Computed values

ScRuNiIn (F-43m)
functional: hybrid DFT (HSE06)
bulk modulus K: 151 GPa

ZnHgTe2 (P3m1)
functional: SevenNet-l3i5+D3(BJ) (machine-learned potential)
volume: 32 Å³ per atom

RhPt2Zn (Cmmm), -3% biaxial strain in the (001) plane
functional: DFT (r2SCAN)
volume: 14 Å³ per atom

Hf5Ag (P4/mmm)
functional: DFT (r2SCAN)
remark: without LO-TO splitting
highest-frequency Γ mode without LO–TO splitting: 144 cm⁻¹

NbCoGa2 (P4/mmm), -1% uniaxial strain along [100]
functional: DFT (r2SCAN)
electronic DOS in a window of about ±0.2 eV centered on the Fermi energy: 0.398 states/eV per atom
Fermi-surface average of vF: 5.000 10⁵ m/s
spin polarization ratio near the Fermi energy: -1.27 %
largest on-site spin moment: 0.796 μB
strain energy per atom: 0.838 meV/atom
uniaxial stress (tension positive): -1.958 GPa

tetragonal zircon BiVO4 (I41/amd), +3% uniaxial strain along [001]
functional: LDA+U
calculated smallest direct gap: 2.732 eV

VIr2Zn (P4/mmm), +1% biaxial strain in the (001) plane
functional: DFT (PBEsol)
remark: without LO-TO splitting
highest-frequency Γ mode without LO–TO splitting: 296 cm⁻¹

Ti5Mo3 (Im-3m)
functional: r2SCAN-L
volume: 16 Å³ per atom